Calculated properties

Calculations on Sc2SnGeSb2Te8 (space group Pm) with rev-vdW-DF2 yield a mean atomic volume of 30.6 Å³ per atom. With PET-OMAD-S (machine-learned potential), we obtain for AgCu (space group P4/mmm) (-1% axial strain in the [100] direction) a mean atomic volume of 14.0 Å³ per atom. Calculations on YbMnIn5 (space group P4/mmm) with DFT-r2SCAN yield a mean atomic volume of 23.8 Å³ per atom. Calculations on Cd5Se3Te2 (space group R-3m) with DFT-PBEsol yield a mean atomic volume of 24.3 Å³ per atom. Calculations on SrAuBiSe3 (space group P21/m) with DFT-PBEsol yield a mean atomic volume of 25.5 Å³ per atom. Calculations on NaCuC2 (space group P4/mmm) with DFT-PBEsol yield a mean atomic volume of 17.0 Å³ per atom. Calculations on Zr3NiO (space group Cmcm) with DFT-r2SCAN yield a mean atomic volume of 16.0 Å³ per atom. Calculations on In5GaP3As3 (space group Cm) with MACE-MPA-0 (machine-learned potential) yield a mean atomic volume of 27.1 Å³ per atom.